Calculated properties

compound	case	theory	remark	in-plane IR intensity per cell (x + y) [km/mol]
hydroxylated α-cristobalite SiO2(101) (single silanols, 4.9 OH/nm²)	band of the umbrella of CH3 bonded to C (mixed with the wag of CH2 bonded to C and N; 8 modes per cell) at the reacting site after the step O-H* + Hf(NEt2)4 → O-Hf(NEt2)3* + HNEt2, cell area 1.6 nm²	DFT (PBEsol)	not checked against measurements; the product may have lower forms; rough, from few k-points	59